| Formula | Symmetry | System | Method | Remark | Result |
|---|---|---|---|---|---|
| CaHgNi4 | F-43m | - | PBEsol+SOC | - | net magnetic moment 0.03 μB per atom |
| AlPS2Se2 | C2 | - | DFT-r2SCAN | - | density 3.118 g/cm³; mean distance to the nearest neighbour 2.149 Å; lattice constant a 8.156 Å; lattice constant b 8.958 Å; lattice constant c 5.672 Å; β of the conventional cell 134.0 ° |
| Mg3Cu3S4Te2 | P3m1 | - | DFT-r2SCAN | - | density of states within about 0.4 eV of the Fermi level 0.576 states/eV per atom |
| TlSbBr6 | C2/m | - | DFT-HSE06 | - | theoretical band gap 1.62 eV |
| HgZn3S2Se2 | Pm | +1% uniaxial strain along [100] | DFT-PBEsol | - | volume 22.3 Å³ per atom |
| Mo4Si2CN | P-3m1 | - | DFT-PBEsol | - | lowest optical phonon at the zone centre (negative if imaginary) 77.58 cm⁻¹ |
| ordered CeMnSi0.75Ge0.25 | I4mm | - | DFT-PBEsol | - | density of states within about 0.4 eV of the Fermi level 2.010 states/eV per atom; shear modulus (Hill average) 20.84 GPa; Young's modulus (Hill average) 58.16 GPa; highest zone-centre vibration of the computed cell 371.5 cm⁻¹; energy of mixing from CeMnSi and CeMnGe in the P4/nmm structure 1.052 meV/atom; Poisson's ratio (Hill average) 0.395 |
| InAu2Ag | P4/mmm | - | r2SCAN-L | doubtful: the cell and its end members may not have kept one structure | energy of mixing from Ag3In and Au3In in the Pm-3m structure -51.78 meV/atom |
| ordered Ge0.25Si0.75 | P-6m2 | -3% (0001) biaxial strain | GFN1-xTB (tight binding) | doubtful: the gap is so narrow that the bands may be crossed or inverted | theoretical smallest direct gap 0.629 eV |
| MgBePb2P2As2 | P1 | - | DFT-r2SCAN | - | highest zone-centre vibration of the computed cell 535.1 cm⁻¹ |
| ScZr2Al | I-4m2 | - | DFT (LDA) | - | volume 19.7 Å³ per atom |
| Mg2Cu3S4Te | R3m | - | r2SCAN+SOC | doubtful: it includes the strain energy of another functional's geometry | formation energy -0.60 eV per atom |
| RhFeBaP2 | I-4m2 | +1% [001] uniaxial strain, lateral dimensions fixed | PET-OMat-S (machine-learned potential) | without LO-TO splitting | highest zone-center phonon frequency 381 cm⁻¹ |
| ordered SnSi1.5Ge0.5C2 | R3m | pressure: 6 GPa | PET-OMAD-S (machine-learned potential) | - | volume 13.8 Å³ per atom |
| WNb2HfP4 | Pmm2 | - | DFT-PBEsol | - | formation energy -0.98 eV per atom |
| MgCaO2 | Pmmn | - | DFT-PBEsol | - | static dielectric constant 22.9 |